DFT results

Compound  Case  Functional  Remark  Reaction energy from separated reactants to product [eV]
Si(001) 2×1 surface, H-terminated away from the reaction site, with one Ga atom immediately beneath the site  reaction Ge2H6(g) → GeH3* + GeH3* (dissociative adsorption) at the two atoms of one dimer (bare Si and bare Si), 2.36 nm² slab cell  r2SCAN+rVV10  not checked against measurements; other bonds change too; the product isn't quite the equation's  -0.79